HSE06 predicts that the (110) surface of La3FeC3 (space group Cmcm) (13.4 Å film) has a density of states within about 0.2 eV of the Fermi energy of 0.231 states/eV per atom, a spin polarisation near the Fermi level of 28.09 % and a largest local spin magnetic moment μ_spin of 1.825 μB.
BEEF-vdW gives the (11-20) surface of BaRhAg2In4 (space group R-3m) (11.5 Å film) (remark: doubtful: it includes the strain energy of another functional's geometry) a surface energy σ of 0.5 J m⁻².